Computed values

Co3 Mo1 [P-6m2, #187]; r²SCAN, with independent particles; film's extinction coefficient k at 193 nm 2.28; film's refractive index n at 193 nm 1.18; thickness for an optical density of 3 at 193 nm 49 nm
Pd1 Th1 Y2 [Pnma, #62]; r²SCAN, with independent particles; film's extinction coefficient k at 193 nm 1.72; film's refractive index n at 193 nm 1.07
Ge1 N3 Sc4 [P63/mmc, #194]; r²SCAN, with independent particles; film's extinction coefficient k at 193 nm 1.69; film's refractive index n at 193 nm 2.07
Ti3GaO [Cmcm]; r²SCAN, with independent particles; film's extinction coefficient k at 193 nm 1.87; film's refractive index n at 193 nm 1.51; thickness for an optical density of 3 at 193 nm 58 nm
PtAu7 [Fm-3m]; r²SCAN, with independent particles; film's extinction coefficient k at 193 nm 1.30; film's refractive index n at 193 nm 1.76; thickness for an optical density of 3 at 193 nm 82 nm
Cu1 Sc2 Si3 [P6/mmm, #191]; r²SCAN, with independent particles; film's extinction coefficient k at 193 nm 2.61; film's refractive index n at 193 nm 1.56
Li3 O10 Ti2 V3 [P-1, #2]; r²SCAN+U with the gap of HSE06, with independent particles; film's extinction coefficient k at 193 nm 0.91; film's refractive index n at 193 nm 2.48
Sr2Rh3Zn [R-3m]; r²SCAN, with independent particles; film's extinction coefficient k at 193 nm 1.64; film's refractive index n at 193 nm 1.16; thickness for an optical density of 3 at 193 nm 68 nm
Pr5Co2B6 [R-3m]; r²SCAN, with independent particles; film's extinction coefficient k at 193 nm 1.81; film's refractive index n at 193 nm 1.33; thickness for an optical density of 3 at 193 nm 61 nm
Al1 Co1 Mn2 [F-43m, #216]; r²SCAN, with independent particles; film's extinction coefficient k at 193 nm 2.07; film's refractive index n at 193 nm 1.93; thickness for an optical density of 3 at 193 nm 51 nm
Ni1 O6 Pr2 Ti1 [P21/c, #14]; r²SCAN+U with the gap of HSE06, with independent particles; film's extinction coefficient k at 193 nm 0.88; film's refractive index n at 193 nm 2.43
rhombohedral LaAlO3 [R-3c, #167]; r²SCAN with the gap of HSE06, with independent particles; film's extinction coefficient k at 193 nm 0.22; film's refractive index n at 193 nm 2.72
GeSiO4 [P3121]; r²SCAN with the gap of HSE06, with independent particles; film's extinction coefficient k at 193 nm 0.00; film's refractive index n at 193 nm 1.77
YZrN2 [R-3m]; r²SCAN, with independent particles; film's extinction coefficient k at 193 nm 1.25; film's refractive index n at 193 nm 2.65; thickness for an optical density of 3 at 193 nm 82 nm
Ni1 V2 [P42/mnm, #136]; r²SCAN, with independent particles; film's extinction coefficient k at 193 nm 2.48; film's refractive index n at 193 nm 0.96; thickness for an optical density of 3 at 193 nm 45 nm
Er2Rh3Si [R-3m]; r²SCAN, with independent particles; film's extinction coefficient k at 193 nm 2.00; film's refractive index n at 193 nm 1.65; thickness for an optical density of 3 at 193 nm 54 nm
Mg2 O4 Si1 [Cmc21, #36]; r²SCAN with the gap of HSE06, with independent particles; film's extinction coefficient k at 193 nm 0.00; film's refractive index n at 193 nm 1.89
Bi1 Mg3 Pd4 [Im-3m, #229]; r²SCAN+rVV10, with independent particles; film's extinction coefficient k at 193 nm 1.50; film's refractive index n at 193 nm 1.23; thickness for an optical density of 3 at 193 nm 74 nm
Au3 Cd5 Rb1 [Cmcm, #63]; r²SCAN, with independent particles; film's extinction coefficient k at 193 nm 1.12; film's refractive index n at 193 nm 0.75
half-Heusler YAuPb; r²SCAN, with independent particles; film's extinction coefficient k at 193 nm 1.61; film's refractive index n at 193 nm 1.01; thickness for an optical density of 3 at 193 nm 70 nm
Hg1 Zr2 [I4/mmm, #139]; r²SCAN, with independent particles; film's extinction coefficient k at 193 nm 1.88; film's refractive index n at 193 nm 1.27; thickness for an optical density of 3 at 193 nm 59 nm
CaMg8Cu4 [I4/mmm]; r²SCAN, with independent particles; film's extinction coefficient k at 193 nm 1.53; film's refractive index n at 193 nm 0.47
alpha-MoTe2; r²SCAN+rVV10 with the gap of HSE06, with independent particles; film's extinction coefficient k at 193 nm 2.01; film's refractive index n at 193 nm 1.30
Au3 Gd2 In5 [Cmc21, #36]; r²SCAN, with independent particles; film's extinction coefficient k at 193 nm 1.79; film's refractive index n at 193 nm 1.05; thickness for an optical density of 3 at 193 nm 63 nm